Computed values

crystal & space group & case & functional & volume [Å³/atom] \\
\hline
WNi7 & P-6m2 & uniaxial strain ε = +3% along [1-100] & PET-OMat-S (machine-learned potential) & 11.5 \\